crystal; symmetry; system; theory; remark; ΔE relative to R3m [meV atom⁻¹]
2H-silicon carbide; P6₃mc, hexagonal; wurtzite-type initial configuration; r2SCAN meta-GGA; doubtful: it includes the strain energy of another functional's geometry; 3.92